Computed values

PBEsol gives Ru7Ir (P-6m2) an atomic volume of 13.4 Å^3/atom.